Ni5CuAl6 in #65, (010) face, t_film = 12.2 Å; EAM (force field); surface energy: 1.10 J/m2
marcasite-type RuSb2, (100) face, t_film = 9.0 Å; revTPSS (remark: doubtful: it includes the strain energy of another functional's geometry); surface energy: 1.90 J/m2
LaPtIn in #189, (10-10) face, t_film = 13.4 Å; PET-MAD-S 1.6 (machine-learned potential); surface energy: 1.17 J/m2
Ta2NbSi6 in C222, (001) surface, 13.2 Å film; DFT-PBEsol (remark: doubtful: it includes the strain energy of another functional's geometry); surface energy: 2.74 J/m2